DFT results

Compound; Space group; Method; ΔH_f [eV atom⁻¹]; expt.
tetragonal Al1 Cu1 Se4 Si1; I-4; DFT (r2SCAN); -0.65; -
rhombohedral Ba13 O39 W10; R-3m; DFT (r2SCAN); -2.81; -
trigonal Hf2 Se6 Th1; P-31m; r²SCAN+D4; -1.64; -
rhombohedral Al1 Co1 O3; R-3; r²SCAN+U; -2.26; -
cubic C1 O2; Pa-3; DFT (r2SCAN); -1.36; -
triclinic Mo1 N1 O7 Si7 Sr24; P1; r²SCAN+rVV10; -1.30; -
monoclinic As23 La24 Ra1; C2; r²SCAN+rVV10; -1.47; -
LiZn2InSeS3; P2/m; r²SCAN+rVV10; -0.93; -
tetragonal Hf3 Os2 Pd2; I4/mmm; DFT (PBEsol); -0.70; -
rhombohedral Cu4 Pd2 Pt1; R-3m; DFT (r2SCAN); -0.07; -
cubic Bi3 Mn3 O11; Pn-3; DFT (r2SCAN); -1.69; -
orthorhombic Ba1 O4 Y2; Pmmn; r²SCAN+rVV10; -3.56; -
rhombohedral O12 Tl3 W1 Y3; R3; DFT (r2SCAN); -2.38; -
cubic C9 La4; I-43d; r²SCAN+rVV10; -0.27; -
trigonal Ca1 Ga2 Mg3 Pt2; P3m1; DFT (r2SCAN); -0.71; -
orthorhombic Ba4 Nb14 O23; Cmmm; DFT (r2SCAN); -2.75; -
triclinic Co4 Si1; P-1; DFT (r2SCAN); -0.12; -
tetragonal B2 O3; I4/mcm; DFT (r2SCAN); -2.47; B2 O3 (phase not stated): formation enthalpy = -1272.8 kJ/mol (298 K, crystalline)
Ba3TeO6; R-3; r²SCAN+rVV10; -2.48; -
monoclinic O40 Se1 Si7 Sr24; P2; DFT (r2SCAN); -3.09; -
orthorhombic Nb1 O4 Rb3; Pnma; DFT (r2SCAN); -2.36; -
rhombohedral C2 O6 Pb1; R-3; DFT (r2SCAN); -1.19; -
hexagonal Ca2 Mg1 Te3; P6₃/mcm; r²SCAN+rVV10; -1.57; -
InGeAsO6; P42nm; r²SCAN+rVV10; -1.62; -